Simulation summary

Crystal	Space group	Functional	Result
Hf6MoZn5	Cmmm	r2SCAN meta-GGA	field gradient Vzz (Mo) 1.65 ×10²¹ V/m²; field gradient's asymmetry (Mo) 0.93; quadrupole coupling size (Mo) 0.879 MHz; highest NQR line (Mo) 0.235 MHz
La4Pd12Al	Im-3m	r2SCAN meta-GGA	field gradient Vzz (La) -4.42 ×10²¹ V/m²; field gradient's asymmetry (La) 0.00; quadrupole coupling size (La) 22.0 MHz; highest NQR line (La) 4.72 MHz; field gradient Vzz (Al) 0.00 ×10²¹ V/m²
PbSbF7	P-1	r2SCAN+rVV10	field gradient Vzz (Pb) -25.8 ×10²¹ V/m²; field gradient's asymmetry (Pb) 0.91; field gradient Vzz (Sb) 2.02 ×10²¹ V/m²; field gradient's asymmetry (Sb) 0.16; quadrupole coupling size (Sb) 26.6 MHz; highest NQR line (Sb) 7.93 MHz
Hf7As2P2	Imm2	r2SCAN meta-GGA	field gradient Vzz (P) 2.79 ×10²¹ V/m²; field gradient's asymmetry (P) 0.95
La2AuSi	P21/m	r2SCAN meta-GGA	field gradient Vzz (Si) -1.68 ×10²¹ V/m²; field gradient's asymmetry (Si) 0.76
NdMgSi2	I41/amd	r2SCAN meta-GGA	field gradient Vzz (Mg) 0.39 ×10²¹ V/m²; field gradient's asymmetry (Mg) 0.38; quadrupole coupling size (Mg) 1.89 MHz; highest NQR line (Mg) 0.551 MHz
KMgH3	Pm-3m	r2SCAN meta-GGA	field gradient Vzz (K) 0.00 ×10²¹ V/m²; field gradient Vzz (Mg) 0.00 ×10²¹ V/m²; field gradient Vzz (H) 0.52 ×10²¹ V/m²; field gradient's asymmetry (H) 0.00; quadrupole coupling size (H) 0.036 MHz; highest NQR line (H) 0.027 MHz
V2Mo	Fmmm	r2SCAN meta-GGA	field gradient Vzz (V) -0.16 ×10²¹ V/m²; field gradient's asymmetry (V) 0.99; quadrupole coupling size (V) 0.195 MHz; highest NQR line (V) 0.037 MHz; field gradient Vzz (Mo) -2.57 ×10²¹ V/m²; field gradient's asymmetry (Mo) 0.17
Cs2TlScS4	Fddd	r2SCAN+rVV10	field gradient Vzz (Sc) -1.09 ×10²¹ V/m²; field gradient's asymmetry (Sc) 0.30; quadrupole coupling size (Sc) 5.81 MHz; highest NQR line (Sc) 1.23 MHz; field gradient Vzz (S) 13.3 ×10²¹ V/m²; field gradient's asymmetry (S) 0.09
C8H10K2O10	P21/c	r2SCAN+rVV10	field gradient Vzz (K) 2.05 ×10²¹ V/m²; field gradient's asymmetry (K) 0.68; quadrupole coupling size (K) 2.99 MHz; highest NQR line (K) 1.61 MHz
Ni2FeGe	P4/mmm	r2SCAN meta-GGA	field gradient Vzz (Ni) -3.36 ×10²¹ V/m²; field gradient's asymmetry (Ni) 0.21; quadrupole coupling size (Ni) 13.2 MHz; highest NQR line (Ni) 6.63 MHz; field gradient Vzz (Fe) 1.39 ×10²¹ V/m²; field gradient's asymmetry (Fe) 0.00
MgPt2Au8	C2/m	r2SCAN meta-GGA	field gradient Vzz (Mg) 0.14 ×10²¹ V/m²; field gradient's asymmetry (Mg) 0.89; quadrupole coupling size (Mg) 0.685 MHz; highest NQR line (Mg) 0.185 MHz
TiNbCP	P63mc	r2SCAN meta-GGA	field gradient Vzz (Ti) 0.17 ×10²¹ V/m²; field gradient's asymmetry (Ti) 0.00; quadrupole coupling size (Ti) 1.01 MHz; highest NQR line (Ti) 0.217 MHz; field gradient Vzz (Nb) -2.11 ×10²¹ V/m²; field gradient's asymmetry (Nb) 0.00
UAl	Pmma	r2SCAN meta-GGA	field gradient Vzz (Al) 0.94 ×10²¹ V/m²; field gradient's asymmetry (Al) 0.85; quadrupole coupling size (Al) 3.32 MHz; highest NQR line (Al) 0.901 MHz
BaSr2Zn2	C2/c	r2SCAN meta-GGA	field gradient Vzz (Ba) -10.3 ×10²¹ V/m²; field gradient's asymmetry (Ba) 0.67; quadrupole coupling size (Ba) 58.6 MHz; highest NQR line (Ba) 31.4 MHz; field gradient Vzz (Sr) 2.72 ×10²¹ V/m²; field gradient's asymmetry (Sr) 0.70
Nb2PdTe6	C2/m	r2SCAN+rVV10	field gradient Vzz (Pd) -2.77 ×10²¹ V/m²; field gradient's asymmetry (Pd) 0.49; quadrupole coupling size (Pd) 44.1 MHz; highest NQR line (Pd) 12.7 MHz; field gradient Vzz (Nb) 3.74 ×10²¹ V/m²; field gradient's asymmetry (Nb) 0.26
NaCoS2	P-3m1	r2SCAN meta-GGA	field gradient Vzz (Na) -0.87 ×10²¹ V/m²; field gradient's asymmetry (Na) 0.00; quadrupole coupling size (Na) 2.19 MHz; highest NQR line (Na) 1.09 MHz; field gradient Vzz (Co) 1.58 ×10²¹ V/m²; field gradient's asymmetry (Co) 0.00
Li2AgReCl8	P2/m	r2SCAN+rVV10	field gradient Vzz (Li) 0.094 ×10²¹ V/m²; field gradient's asymmetry (Li) 0.08; quadrupole coupling size (Li) 0.091 MHz; highest NQR line (Li) 0.046 MHz; field gradient Vzz (Ag) 2.15 ×10²¹ V/m²; field gradient's asymmetry (Ag) 0.07
Sc5Rh4Ga	P4/mmm	r2SCAN meta-GGA	field gradient Vzz (Ga) -0.62 ×10²¹ V/m²; field gradient's asymmetry (Ga) 0.00; quadrupole coupling size (Ga) 2.58 MHz; highest NQR line (Ga) 1.29 MHz
Li2CeP2	P-3m1	r2SCAN meta-GGA	field gradient Vzz (Li) -0.005 ×10²¹ V/m²; field gradient's asymmetry (Li) 0.00; quadrupole coupling size (Li) 0.0053 MHz; highest NQR line (Li) 0.0026 MHz; field gradient Vzz (Ce) 6.21 ×10²¹ V/m²; field gradient's asymmetry (Ce) 0.00
Sc3Pd12Sn	P4/mmm	r2SCAN meta-GGA	field gradient Vzz (Sn) -0.26 ×10²¹ V/m²; field gradient's asymmetry (Sn) 0.00
K6H2I3Cl	C2/m	r2SCAN+rVV10	field gradient Vzz (H) -0.022 ×10²¹ V/m²; field gradient's asymmetry (H) 0.20; quadrupole coupling size (H) 0.0015 MHz; highest NQR line (H) 0.0012 MHz; field gradient Vzz (Cl) -1.80 ×10²¹ V/m²; field gradient's asymmetry (Cl) 0.01
Ca2Sb2O6(O2)	P-1	r2SCAN meta-GGA	field gradient Vzz (Ca) -1.50 ×10²¹ V/m²; field gradient's asymmetry (Ca) 0.91; quadrupole coupling size (Ca) 1.48 MHz; highest NQR line (Ca) 0.290 MHz; field gradient Vzz (Sb) -11.7 ×10²¹ V/m²; field gradient's asymmetry (Sb) 0.45
Sc3N2S	P63/mmc	r2SCAN meta-GGA	field gradient Vzz (N) 0.28 ×10²¹ V/m²; field gradient's asymmetry (N) 0.00; quadrupole coupling size (N) 0.138 MHz; highest NQR line (N) 0.103 MHz; field gradient Vzz (S) 3.53 ×10²¹ V/m²; field gradient's asymmetry (S) 0.00
Ca2Ag4ZnAl3	P-4m2	r2SCAN meta-GGA	field gradient Vzz (Ca) 0.84 ×10²¹ V/m²; field gradient's asymmetry (Ca) 0.27; quadrupole coupling size (Ca) 0.833 MHz; highest NQR line (Ca) 0.177 MHz; field gradient Vzz (Zn) 1.59 ×10²¹ V/m²; field gradient's asymmetry (Zn) 0.00
Sr3Al2Ge2	C2/m	r2SCAN meta-GGA	field gradient Vzz (Al) 0.90 ×10²¹ V/m²; field gradient's asymmetry (Al) 0.76; quadrupole coupling size (Al) 3.18 MHz; highest NQR line (Al) 0.876 MHz; field gradient Vzz (Ge) 12.5 ×10²¹ V/m²; field gradient's asymmetry (Ge) 0.15
Pd15Zn4Sb	P4/mmm	r2SCAN meta-GGA	field gradient Vzz (Sb) 1.90 ×10²¹ V/m²; field gradient's asymmetry (Sb) 0.00; quadrupole coupling size (Sb) 24.9 MHz; highest NQR line (Sb) 7.48 MHz
La8CoRhPd2	P2/m	r2SCAN meta-GGA	field gradient Vzz (Pd) -16.8 ×10²¹ V/m²; field gradient's asymmetry (Pd) 0.45; quadrupole coupling size (Pd) 268 MHz; highest NQR line (Pd) 77.6 MHz
Rh2CrGa	P4/mmm	r2SCAN meta-GGA	field gradient Vzz (Ga) 2.66 ×10²¹ V/m²; field gradient's asymmetry (Ga) 0.00; quadrupole coupling size (Ga) 11.0 MHz; highest NQR line (Ga) 5.50 MHz
Y2ZrTe4	C2/m	r2SCAN+rVV10	field gradient Vzz (Y) -4.23 ×10²¹ V/m²; field gradient's asymmetry (Y) 0.05; field gradient Vzz (Zr) -9.08 ×10²¹ V/m²; field gradient's asymmetry (Zr) 0.61; quadrupole coupling size (Zr) 38.6 MHz; highest NQR line (Zr) 10.9 MHz
Zr4AsN3	P63/mmc	r2SCAN meta-GGA	field gradient Vzz (As) -2.11 ×10²¹ V/m²; field gradient's asymmetry (As) 0.00; quadrupole coupling size (As) 15.9 MHz; highest NQR line (As) 7.95 MHz
MnVSb2O8	Cmmm	r2SCAN+U	field gradient Vzz (Mn) -8.90 ×10²¹ V/m²; field gradient's asymmetry (Mn) 0.38; quadrupole coupling size (Mn) 71.0 MHz; highest NQR line (Mn) 20.7 MHz; field gradient Vzz (V) -11.3 ×10²¹ V/m²; field gradient's asymmetry (V) 0.47